In2Al3As4Sb [R3m], (11-20) surface, 4.2 Å film
functional: PBEsol
ionization energy: 5.36 eV

As4Se5S, sheet
functional: PBE
formation energy: -0.11 eV/atom

MnN2O6 [Pa-3], Ag substituting for Mn (AgMn), 1/4 substitution
functional: PBEsol
remark: doubtful
substitution energy: 2.32 eV

KIn3 [Fm-3m], (110) surface, 5.4 Å film
functional: PBEsol
calculated band gap: 0.00 eV

MnSbS2Br(010) slab [C2/m], 5.7 Å slab
functional: PBE
remark: doubtful: it includes the strain energy of another functional's geometry
surface energy: 0.52 J/m2

K4NaCl5 [C2/m], neutral K vacancy (site 2 of 2), 30-atom cell
functional: PBEsol
net spin moment of the cell: 0.996 μB
largest spin moment on one atom: 0.117 μB

titanium tin sulfide TiSnS4 [P2/m], 2D slab, 2 ML
functional: LDA
work function: 6.54 eV

titanium manganese oxide Ti3MnO8 [P63mc], neutral O vacancy (VO) (site 2 of 4), 24-atom cell, chemical potentials of the pure elements
functional: PBE
formation energy: 3.15 eV

ScNbSiGe [Pmc21]
functional: PBEsol
density of states within about 0.2 eV of the Fermi level: 0.258 states/eV per atom

magnesium cadmium tin oxide Mg2CdSnO4 [Pm], Cu substituting for Mg (CuMg) (site 1 of 2), 1/8 substitution
functional: rev-vdW-DF2
substitution energy: 4.21 eV

Ge2PBr, 2D slab
functional: PBE
ionization energy: 5.51 eV

lithium silver fluoride LiAgF2 [Pmn21], (100) facet, 9.4 Å slab
functional: HSEsol
calculated band gap: 2.77 eV

ordered In0.625Ga0.125Al0.25P [Fmm2]
functional: SevenNet-l3i5 (machine-learned potential)
bulk modulus: 64 GPa

WMoIrCoCu4 [Amm2]
functional: LDA
remark: doubtful: it includes the strain energy of another functional's geometry
formation energy: 0.20 eV/atom

ordered In0.4Ga0.2Al0.4Sb [Cm], Sn substituting for In (SnIn), 1/6 substitution
functional: PET-OMAD-S (machine-learned potential)
substitution energy: 0.27 eV

In2GaAlN4 [P3m1], neutral In vacancy (site 1 of 2), 32-atom cell
functional: r²SCAN
net spin moment of the cell: 3 μB
largest spin moment on one atom: 0.650 μB

magnesium zinc oxide Mg2ZnO3 [P-6m2], Cu substituting for Mg (CuMg) (site 2 of 3), dopant: Cu, 25%
functional: TPSS
net spin moment of the cell: 1 μB
largest spin moment on one atom: 0.623 μB

lanthanum titanium aluminum oxide La3TiAl2O9 [P-3m1]
functional: PBE
remark: doubtful
density of states within about 0.4 eV of the Fermi level: 0.276 states/eV per atom
spin polarisation near the Fermi level: 61.87 %

titanium vanadium nitride Ti4VN5 [Immm], (001) facet, 7.4 Å slab
functional: PBEsol
work function: 3.14 eV

NiAs-type PtSb [P63/mmc], (10-10) surface, 7.3 Å film
functional: PBE
work function: 4.58 eV

Bi3SbSe6, 2D slab
functional: HSE06
remark: doubtful
electron affinity: 4.89 eV

TaMoS2Se2 [P-6m2], W substituting for Mo, 1 in 4
functional: PBE+D3(BJ)
substitution energy: 0.16 eV

ordered Cs0.5K0.5Br(11-20) slab [R-3m], 7.5 Å slab
functional: HSE06
electron affinity: 1.45 eV

ordered NaMgSb0.5P0.5 [Cm]
functional: MACE-MPA-0 (machine-learned potential)
transverse speed of sound in a polycrystal: 2.275 km/s
elastic Debye temperature: 245.7 K